Simulation summary

| formula | space group | functional | result |
|---|---|---|---|
| Pd12In3Al | P4/mmm | DFT-r2SCAN | (ρλ)_max (worst transport axis) 13.8 ×10⁻¹⁶ Ω m² |
| MgAg6Ga | P4/mmm | DFT-r2SCAN | (ρλ)_max (worst transport axis) 11.2 ×10⁻¹⁶ Ω m² |
| YTaN2 | R-3m | DFT-r2SCAN | (ρλ)_max (worst transport axis) 14.8 ×10⁻¹⁶ Ω m² |
| CaAuZn2Si | I4mm | DFT-r2SCAN | (ρλ)_max (worst transport axis) 16.9 ×10⁻¹⁶ Ω m² |
| LaAg6Zn6 | Immm | DFT-r2SCAN | (ρλ)_max (worst transport axis) 14.5 ×10⁻¹⁶ Ω m² |
| Ti4PN2 | Cmcm | DFT-r2SCAN | (ρλ)_max (worst transport axis) 25.0 ×10⁻¹⁶ Ω m² |
| La2Pd6P | R-3m | DFT-r2SCAN | (ρλ)_max (worst transport axis) 19.6 ×10⁻¹⁶ Ω m² |
| CoPd3Ge4 | Pm | DFT-r2SCAN | (ρλ)_max (worst transport axis) 35.0 ×10⁻¹⁶ Ω m² |
| Au8Ga3 | Cmmm | DFT-r2SCAN | (ρλ)_max (worst transport axis) 12.5 ×10⁻¹⁶ Ω m² |
| Zr3RhPt2In2Al | Amm2 | DFT-r2SCAN | (ρλ)_max (worst transport axis) 144 ×10⁻¹⁶ Ω m² |
| LaAu2In | P63/mmc | DFT-r2SCAN | (ρλ)_max (worst transport axis) 16.3 ×10⁻¹⁶ Ω m² |
| Rh5Ir | C2/m | DFT-r2SCAN | (ρλ)_max (worst transport axis) 4.26 ×10⁻¹⁶ Ω m² |
| Ag3In2SbSe6 | P-3m1 | DFT-r2SCAN | (ρλ)_max (worst transport axis) 361 ×10⁻¹⁶ Ω m² |
| Ni3Ir | P6_3/mmc | DFT-r2SCAN | (ρλ)_max (worst transport axis) 8.12 ×10⁻¹⁶ Ω m²; charge-current spin polarization Pj 39 % |
| Ca2Cu4ZnGa3 | P-4m2 | DFT-r2SCAN | (ρλ)_max (worst transport axis) 14.3 ×10⁻¹⁶ Ω m² |
| Ba3Cu4Zn2 | C2/m | DFT-r2SCAN | (ρλ)_max (worst transport axis) 38.6 ×10⁻¹⁶ Ω m² |